Calculated properties

According to ωB97M-V/SMD//B3LYP-D4, the intermediate in the aqueous oxidation of In(OH)2(H2O)-AsH2 (a cluster model of InAs) by H2O2 at the In-As bond (2 further explicit waters, etchant at 1 mol/L, multistep oxidation; at this point: with the bond whole and a new group other than water on the metal) has an In(central)–As(leaving) Wiberg index of 0.96, an IAO atomic charge at the In centre of 1.28 e and an intrinsic atomic orbital (IAO) charge of the departing arsenic of -0.15 e. At the ωB97M-V/SMD//B3LYP-D4 level, the third transition state of the In-As cleavage reaction in the aqueous etching of InAs by HCl (modeled with the In(OH)2(H2O)-AsH2 cluster) (3 further explicit waters, etchant at 1 mol/L, its parts already together, a path on which the metal first binds the new group; at this point: In-As breaks) shows an In(central)–As(leaving) Wiberg index of 0.12 and an intrinsic atomic orbital (IAO) charge of the departing arsenic of 0.14 e.